DFT results

monoclinic YScO2Se (space group P21/m, no. 11) was studied in r²SCAN, where its rms displacement along one axis at 0 K (Y) equals 0.036 Å, its rms displacement along one axis at 0 K (Sc) equals 0.043 Å, its rms displacement along one axis at 0 K (O) equals 0.054 Å and its rms displacement along one axis at 0 K (Se) equals 0.044 Å.
NaCl-type YAs was studied in r²SCAN, where its rms displacement along one axis at 0 K (Y) equals 0.038 Å and its rms displacement along one axis at 0 K (As) equals 0.039 Å.
Within r²SCAN, DyMgSn (space group I4/mmm) is found to have a rms displacement along one axis at 0 K (Dy) of 0.035 Å, a rms displacement along one axis at 0 K (Mg) of 0.060 Å and a rms displacement along one axis at 0 K (Sn) of 0.037 Å.
tetragonal PrPt3B (praseodymium platinum boride) (space group P4mm, no. 99) was studied in r²SCAN, where its rms displacement along one axis at 0 K (Pr) equals 0.034 Å, its rms displacement along one axis at 0 K (Pt) equals 0.030 Å and its rms displacement along one axis at 0 K (B) equals 0.062 Å.
Within r²SCAN, hexagonal La3MgAlS7 (lanthanum magnesium aluminum sulfide) (space group P63, no. 173) is found to have a rms displacement along one axis at 0 K (La) of 0.038 Å, a rms displacement along one axis at 0 K (Mg) of 0.056 Å, a rms displacement along one axis at 0 K (Al) of 0.051 Å and a rms displacement along one axis at 0 K (S) of 0.052 Å.
Within r²SCAN, double perovskite Ca2GaNbO6 is found to have a rms displacement along one axis at 0 K (Ca) of 0.048 Å, a rms displacement along one axis at 0 K (Ga) of 0.035 Å, a rms displacement along one axis at 0 K (Nb) of 0.031 Å and a rms displacement along one axis at 0 K (O) of 0.056 Å.
Within r²SCAN, hexagonal Ti-Cu-Sn compound TiCuSn (space group P63mc, no. 186) is found to have a rms displacement along one axis at 0 K (Ti) of 0.045 Å, a rms displacement along one axis at 0 K (Cu) of 0.047 Å and a rms displacement along one axis at 0 K (Sn) of 0.036 Å.
Within r²SCAN, hexagonal La3BeAlS7 (lanthanum beryllium aluminum sulfide) (space group P63, no. 173) is found to have a rms displacement along one axis at 0 K (La) of 0.038 Å, a rms displacement along one axis at 0 K (Be) of 0.070 Å, a rms displacement along one axis at 0 K (Al) of 0.053 Å and a rms displacement along one axis at 0 K (S) of 0.052 Å.
Within r²SCAN, orthorhombic MgCd2O3 (magnesium cadmium oxide) (space group Cmc21, no. 36) is found to have a rms displacement along one axis at 0 K (Mg) of 0.051 Å, a rms displacement along one axis at 0 K (Cd) of 0.041 Å and a rms displacement along one axis at 0 K (O) of 0.057 Å.
CsCl-type YZn was studied in r²SCAN, where its rms displacement along one axis at 0 K (Y) equals 0.043 Å and its rms displacement along one axis at 0 K (Zn) equals 0.052 Å.
Within r2SCAN+rVV10, orthorhombic Rb2S5 (rubidium sulfide) (space group P212121, no. 19) is found to have a rms displacement along one axis at 0 K (Rb) of 0.056 Å and a rms displacement along one axis at 0 K (S) of 0.066 Å.
orthorhombic Pr2ThS5 (praseodymium thorium sulfide) (space group Pnma, no. 62) was studied in r²SCAN, where its rms displacement along one axis at 0 K (Pr) equals 0.036 Å, its rms displacement along one axis at 0 K (Th) equals 0.030 Å and its rms displacement along one axis at 0 K (S) equals 0.052 Å.
Within r2SCAN+rVV10, tetragonal KTlCl4 (potassium thallium chloride) (space group I41/a, no. 88) is found to have a rms displacement along one axis at 0 K (K) of 0.069 Å, a rms displacement along one axis at 0 K (Tl) of 0.045 Å and a rms displacement along one axis at 0 K (Cl) of 0.071 Å.
monoclinic KNaZnP2O7 (space group P21/c, no. 14) was studied in r²SCAN, where its rms displacement along one axis at 0 K (K) equals 0.070 Å, its rms displacement along one axis at 0 K (Na) equals 0.064 Å, its rms displacement along one axis at 0 K (Zn) equals 0.045 Å, its rms displacement along one axis at 0 K (P) equals 0.045 Å and its rms displacement along one axis at 0 K (O) equals 0.064 Å.
tetragonal AgGaTe2 (silver gallium telluride) (space group I-42d, no. 122) was studied in r2SCAN+rVV10, where its rms displacement along one axis at 0 K (Ag) equals 0.053 Å, its rms displacement along one axis at 0 K (Ga) equals 0.047 Å and its rms displacement along one axis at 0 K (Te) equals 0.042 Å.
rhombohedral Al4C3 (space group R-3m, no. 166) was studied in r²SCAN, where its rms displacement along one axis at 0 K (Al) equals 0.045 Å and its rms displacement along one axis at 0 K (C) equals 0.051 Å.
orthorhombic WFeB (tungsten iron boride) (space group Pnma, no. 62) was studied in r²SCAN, where its rms displacement along one axis at 0 K (W) equals 0.026 Å, its rms displacement along one axis at 0 K (Fe) equals 0.035 Å and its rms displacement along one axis at 0 K (B) equals 0.056 Å.
orthorhombic Cs2IrOCl5 (space group Cmcm, no. 63) was studied in r2SCAN+rVV10, where its rms displacement along one axis at 0 K (Cs) equals 0.050 Å, its rms displacement along one axis at 0 K (Ir) equals 0.037 Å, its rms displacement along one axis at 0 K (O) equals 0.074 Å and its rms displacement along one axis at 0 K (Cl) equals 0.063 Å.
Within r²SCAN, monoclinic MnSc2Se2S2 (space group Cm, no. 8) is found to have a rms displacement along one axis at 0 K (Mn) of 0.053 Å, a rms displacement along one axis at 0 K (Sc) of 0.047 Å, a rms displacement along one axis at 0 K (Se) of 0.041 Å and a rms displacement along one axis at 0 K (S) of 0.051 Å.
orthorhombic CdSeO3 (space group Pnma, no. 62) was studied in r²SCAN, where its rms displacement along one axis at 0 K (Cd) equals 0.040 Å, its rms displacement along one axis at 0 K (Se) equals 0.038 Å and its rms displacement along one axis at 0 K (O) equals 0.061 Å.
trigonal Ce2(CN2)N2 (space group P-3m1, no. 164) was studied in r²SCAN, where its rms displacement along one axis at 0 K (Ce) equals 0.031 Å, its rms displacement along one axis at 0 K (C) equals 0.060 Å and its rms displacement along one axis at 0 K (N) equals 0.063 Å.
Within r2SCAN+U, cubic Ni2TiO4 (nickel titanium oxide) (space group Fd-3m, no. 227) is found to have a rms displacement along one axis at 0 K (Ni) of 0.038 Å, a rms displacement along one axis at 0 K (Ti) of 0.037 Å and a rms displacement along one axis at 0 K (O) of 0.054 Å.
Within r²SCAN, monoclinic Ca2Al2SiO7 (space group P21, no. 4) is found to have a rms displacement along one axis at 0 K (Ca) of 0.052 Å, a rms displacement along one axis at 0 K (Al) of 0.044 Å, a rms displacement along one axis at 0 K (Si) of 0.042 Å and a rms displacement along one axis at 0 K (O) of 0.058 Å.
Within r²SCAN, hexagonal Mg-In compound Mg3In (space group P63/mmc, no. 194) is found to have a rms displacement along one axis at 0 K (Mg) of 0.066 Å and a rms displacement along one axis at 0 K (In) of 0.044 Å.